{"compound": "HoAg2Tl", "space_group": "Fm-3m", "method": "PBEsol", "average volume per atom [A^3/atom]": 20.5}
{"compound": "Li3In2Pb", "space_group": "P-3m1, #164", "method": "r2SCAN", "average volume per atom [A^3/atom]": 20.2}